Simulation summary

With HSE06, we obtain for RbPdAuS2 (C2/m) a theoretical direct gap E_g^dir of 2.48 eV.